First-principles data

Task: estimate the HSEsol result for Ag2S3 in Fdd2.
Answer: theoretical electronic band gap 1.85 eV

Q: What does DFT-PBEsol give for MgZn4STe4 in I-4m2 (remark: doubtful)?
A: The average high-frequency dielectric constant is 7.871 and the directionally averaged long-wavelength refractive index is 2.805.

Q: What does r²SCAN+D3(BJ)-ATM give for C15H10O2 in P-1 (at 0.5 GPa) (remark: doubtful: the cell isn't fully relaxed)?
A: The theoretical electronic band gap is 1.86 eV.

Task: estimate the DFT-PBEsol result for HfLi4Zn in F-43m.
Answer: density 4.850 g/cm³, nearest-neighbor distance averaged over all atoms 2.674 Å, cell length a 7.192 Å and average distance from the Li site to its 6 nearest neighbors 2.543 Å

Task: estimate the LDA+U result for cobalt dichloride in P-3m1 (remark: doubtful: it includes the strain energy of another functional's geometry).
Answer: relative total energy (R-3m phase taken as zero) -0.17 meV/atom

Task: estimate the SevenNet-l3i5 (machine-learned potential) result for Ta2Pt2AlIn in P-4m2.
Answer: compression modulus 156 GPa

Task: estimate the LAK result for AgSbF4 in P4/mmm.
Answer: cell volume per atom 14.9 Å3/atom

Task: estimate the DFT-r2SCAN result for MoNi3Ge2Si2 in Amm2.
Answer: formation energy per atom -0.13 eV atom⁻¹